Calculated properties

With r2SCAN+rVV10, we obtain for CuAg6 (space group R-3, rhombohedral) an E_form of 0.1 eV atom⁻¹.
With PBEsol, we obtain for AlFe5V4 (space group P4/mmm, tetragonal) an E_form of -0.3 eV atom⁻¹.
Calculations on SnIn6Au2 (space group P-3m1, trigonal) with SevenNet-0 (machine-learned potential) yield an E_form of -0.2 eV atom⁻¹.
Calculations on RhOsSr2O6 (space group R-3, rhombohedral) with PBEsol yield an E_form of -1.8 eV atom⁻¹.
With HSE06+D3(BJ), we obtain for TiSe2 (space group P63/mmc, hexagonal) (remark: doubtful: it includes the strain energy of another functional's geometry) an E_form of -1.2 eV atom⁻¹.
Calculations on Mn2TiO6 (space group P-31m, trigonal) with r2SCAN+rVV10 (remark: not the ground state; doubtful: it includes the strain energy of another functional's geometry) yield an E_form of -2.5 eV atom⁻¹.
Calculations on Hf2Se (space group P63/mmc, hexagonal) with r²SCAN yield an E_form of -0.9 eV atom⁻¹.
With optPBE-vdW, we obtain for Co2ZrY2 (space group Immm, orthorhombic) (remark: doubtful: it includes the strain energy of another functional's geometry) an E_form of -0.3 eV atom⁻¹.
Calculations on MnAsSe (space group P21/c) with r²SCAN (remark: doubtful: it includes the strain energy of another functional's geometry) yield an E_form of -0.2 eV atom⁻¹.
With r2SCAN+D3(BJ)-ATM, we obtain for Cd2Th (space group P6/mmm, hexagonal) an E_form of -0.2 eV atom⁻¹.
Calculations on Rh3BSn (space group I4/mcm, tetragonal) with HSE06 (remark: doubtful: it includes the strain energy of another functional's geometry) yield an E_form of -0.6 eV atom⁻¹.
Calculations on Ag2Pd5La (space group I4/mmm, tetragonal) with r2SCAN+rVV10+SOC (remark: doubtful: it includes the strain energy of another functional's geometry) yield an E_form of -0.4 eV atom⁻¹.
Calculations on Ti5Zn2Al (space group I4/mmm) with HSE06 (remark: doubtful: it includes the strain energy of another functional's geometry) yield an E_form of -0.2 eV atom⁻¹.
With PET-OMat-S (machine-learned potential), we obtain for Fe2InGa3Se8 (space group C2) an E_form of -0.4 eV atom⁻¹.
With LDA, we obtain for SnAu4PdAs2 (space group Immm, orthorhombic) (remark: doubtful: it includes the strain energy of another functional's geometry) an E_form of 0.0 eV atom⁻¹.
Calculations on AgCu3Ni6Ca2 (space group Imm2, orthorhombic) with PBEsol yield an E_form of -0.1 eV atom⁻¹.